Computed values

| Crystal | Space group | System | Functional | Remark | Result |
|---|---|---|---|---|---|
| Pd9CuBi2 | P4/mmm | Pb substituting for Bi, 1 in 4 | vdW-DF3-opt2 | - | near-Fermi-level density of states (DOS, window half-width ≈ 0.4 eV) 0.739 states/eV per atom |
| MoPt6Pd | P4/mmm | - | r²SCAN | - | near-Fermi-level density of states (DOS, window half-width ≈ 0.4 eV) 0.928 states/eV per atom |
| 6R-tantalum disulphide | - | molybdenum dopant on a tantalum site (Mo_Ta) (site 1 of 2), 1-in-8 replacement | LDA | doubtful: the cells may differ in a second way, such as a distortion that only some of them made, so their differences needn't come from the stated change | near-Fermi-level density of states (DOS, window half-width ≈ 0.4 eV) 0.553 states/eV per atom |
| Mg7Sb | P-6m2, #187 | neutral magnesium monovacancy (V_Mg) (site 1 of 3), supercell of 48 atoms | vdW-DF-cx | doubtful | near-Fermi-level density of states (DOS, window half-width ≈ 0.4 eV) 0.428 states/eV per atom |
| C49 hafnium disilicide | - | - | TM | - | near-Fermi-level density of states (DOS, window half-width ≈ 0.4 eV) 0.279 states/eV per atom |
| TaW3Se5Te3 | Pm | neutral Te vacancy (next to 3 W), 24-atom cell | r²SCAN+rVV10 | - | near-Fermi-level density of states (DOS, window half-width ≈ 0.4 eV) 0.321 states/eV per atom |
| Ba2GaAl4Si3 | P-4m2, #115 | neutral aluminum monovacancy (V_Al) (site 3 of 3), supercell of 40 atoms | HSE06 | - | near-Fermi-level density of states (DOS, window half-width ≈ 0.4 eV) 0.248 states/eV per atom |
| Cu3SbS4 | Pmn21, #31 | bismuth dopant on an antimony site (Bi_Sb), 1-in-4 replacement | r²SCAN | - | near-Fermi-level density of states (DOS, window half-width ≈ 0.4 eV) 0.391 states/eV per atom |
| Ni3Cu3Sn2 | Pmmm, #47 | - | r²SCAN | - | near-Fermi-level density of states (DOS, window half-width ≈ 0.4 eV) 0.491 states/eV per atom |
| NbWS4 | P1, #1 | neutral hydrogen at an interstitial site (H_i), supercell of 36 atoms | r²SCAN | - | near-Fermi-level density of states (DOS, window half-width ≈ 0.4 eV) 0.359 states/eV per atom |
| HfFeGa5 | P4/mmm, #123 | - | PBEsol | - | near-Fermi-level density of states (DOS, window half-width ≈ 0.4 eV) 0.398 states/eV per atom |
| LuRhSn | P31m, #157 | platinum dopant on a rhodium site (Pt_Rh) (next to 6 Lu and 3 Sn), 1-in-9 replacement | r²SCAN+SOC | - | near-Fermi-level density of states (DOS, window half-width ≈ 0.4 eV) 0.478 states/eV per atom |
| V2Cr2GaSe8 | Imm2, #44 | - | r²SCAN | doubtful: the cell's symmetry or starting geometry may have kept it from a lower structure | near-Fermi-level density of states (DOS, window half-width ≈ 0.4 eV) 0.270 states/eV per atom; spin polarization near the Fermi level 96.43 % |
| FeAl5 | I4/mcm | neutral Al-on-Fe antisite, 24-atom cell | TM | - | near-Fermi-level density of states (DOS, window half-width ≈ 0.4 eV) 0.417 states/eV per atom |
| ZrV5Ir2 | P-4m2, #115 | - | r²SCAN | - | near-Fermi-level density of states (DOS, window half-width ≈ 0.4 eV) 0.745 states/eV per atom |
| BaSrPd2P2 | P-3m1, #164 | - | r²SCAN | - | near-Fermi-level density of states (DOS, window half-width ≈ 0.4 eV) 0.520 states/eV per atom |
| Yb2FeS4 | I41/amd, #141 | silver dopant on an iron site (Ag_Fe), 1-in-4 replacement | r²SCAN | 4f moments left out | near-Fermi-level density of states (DOS, window half-width ≈ 0.4 eV) 0.199 states/eV per atom; spin polarization near the Fermi level -98.11 %; net spin magnetization integrated over the cell 13 μ_B; largest atomic spin magnetic moment 3.518 μ_B |
| Nb4N5 | I4/m, #87 | - | r²SCAN+D3(BJ) | - | near-Fermi-level density of states (DOS, window half-width ≈ 0.4 eV) 0.221 states/eV per atom |
| HfTiIr2Co2Zn2 | P-4m2, #115 | tantalum dopant on a titanium site (Ta_Ti), 1-in-4 replacement | r²SCAN+SOC | - | near-Fermi-level density of states (DOS, window half-width ≈ 0.4 eV) 0.456 states/eV per atom |
| HfCrAl6 | P4/mmm, #123 | molybdenum dopant on a chromium site (Mo_Cr), 1-in-4 replacement | PBEsol | - | near-Fermi-level density of states (DOS, window half-width ≈ 0.4 eV) 0.402 states/eV per atom; spin polarization near the Fermi level 12.89 %; net spin magnetization integrated over the cell 4.95 μ_B; largest atomic spin magnetic moment 1.859 μ_B |
| MnCo2CSn | P4/mmm, #123 | nickel dopant on a cobalt site (Ni_Co), 1-in-12 replacement | HSE06 | doubtful: the cells may be in different spin or electronic states, so their differences needn't come from the stated change | near-Fermi-level density of states (DOS, window half-width ≈ 0.4 eV) 0.252 states/eV per atom; spin polarization near the Fermi level -24.43 %; net spin magnetization integrated over the cell 29.14 μ_B; largest atomic spin magnetic moment 2.914 μ_B |
| YPd4Al3 | R-3m | - | N12 | - | near-Fermi-level density of states (DOS, window half-width ≈ 0.4 eV) 0.446 states/eV per atom |
| Zr5BSn3 | P63/mcm, #193 | - | optB86b-vdW | - | near-Fermi-level density of states (DOS, window half-width ≈ 0.4 eV) 0.624 states/eV per atom |
| Y6Cu6InGe2 | C2/m | - | MS-B86bl | - | near-Fermi-level density of states (DOS, window half-width ≈ 0.4 eV) 0.614 states/eV per atom |
| famatinite-type Cu3AsSe4 | - | copper-site boron (site 1 of 2), 1-in-12 replacement | BEEF-vdW | - | near-Fermi-level density of states (DOS, window half-width ≈ 0.4 eV) 0.436 states/eV per atom |
| HfZr3N | Pm-3m, #221 | neutral hafnium monovacancy (V_Hf), supercell of 40 atoms | HSE06 | - | near-Fermi-level density of states (DOS, window half-width ≈ 0.4 eV) 0.636 states/eV per atom |
| YIrGe | Pnma | - | optB88-vdW | - | near-Fermi-level density of states (DOS, window half-width ≈ 0.4 eV) 0.433 states/eV per atom |
| Pd3B | Pnma, #62 | platinum dopant on a palladium site (Pt_Pd) (13-fold site), 1-in-24 replacement | vdW-DF2 | - | near-Fermi-level density of states (DOS, window half-width ≈ 0.4 eV) 0.381 states/eV per atom |
| TiCuAl | Amm2, #38 | neutral copper-on-titanium antisite (Cu_Ti) (next to 5 Al, 7 Cu and 4 Ti), supercell of 36 atoms | LDA | - | near-Fermi-level density of states (DOS, window half-width ≈ 0.4 eV) 0.890 states/eV per atom; spin polarization near the Fermi level -1.48 %; net spin magnetization integrated over the cell 5.748 μ_B; largest atomic spin magnetic moment 0.818 μ_B |
| Al2NP | P-4m2, #115 | neutral copper at an interstitial site (Cu_i), supercell of 32 atoms | r²SCAN | - | near-Fermi-level density of states (DOS, window half-width ≈ 0.4 eV) 0.071 states/eV per atom |
| NbPtS2Se2 | Cm | - | GAM | - | near-Fermi-level density of states (DOS, window half-width ≈ 0.4 eV) 0.508 states/eV per atom |
| Ti4VAl2C3 | R-3m, #166 | - | r²SCAN | - | near-Fermi-level density of states (DOS, window half-width ≈ 0.4 eV) 0.352 states/eV per atom |